We ran r²SCAN+SOC on SrCaIr4Ge4 [Cmmm] and found that its density of states within about 0.2 eV of the Fermi level is 0.258 states/eV per atom.

We ran HSE06 on tetragonal Cu4 Sn1 [I4/m] (+1.6% (001) biaxial strain, out-of-plane dimension fixed) and found that its density of states within about 0.2 eV of the Fermi level is 0.186 states/eV per atom, its energy relative to the unstrained cell is 5.430 meV/atom and its mean in-plane stress, positive in tension is 3.603 GPa.

When WMoSn [I4/mmm] (+1% biaxial strain in the (001) plane, other dimensions held) is calculated with vdW-DF3-opt2, the density of states within about 0.2 eV of the Fermi level is 0.364 states/eV per atom.

We ran PBEsol+SOC on FeCo4Pd [P2/m] and found that its density of states within about 0.2 eV of the Fermi level is 0.951 states/eV per atom, its largest spin moment on one atom is 2.732 μB and its largest orbital moment on one atom, in size is 0.085 μB.